Computed values

Calculations on Nb₅C₄N (P6̄m2) with isotropic Eliashberg theory in r2SCAN yield an isotropic Eliashberg Tc of 4.9 K.
With r2SCAN, harmonic, we obtain for barium selenite (R3m) a softest optical mode frequency at the Γ point (r2SCAN, negative for an unstable mode) of 101 cm⁻¹, a highest q = 0 phonon frequency from the analytic part of the r2SCAN dynamical matrix of 752 cm⁻¹, a lowest cell-doubling phonon frequency (r2SCAN, negative if imaginary) of -41 cm⁻¹, a largest imaginary phonon frequency (r2SCAN, given as negative, 0 if none) of -41 cm⁻¹ and a maximum phonon wavenumber at the r2SCAN level of 787 cm⁻¹.